compound	space group	system	functional	calculated VBM–CBM gap [eV]
Ge2Sn3C3	Pm	+0.75% uniaxial strain along [100]	DFT-HSE06	0.0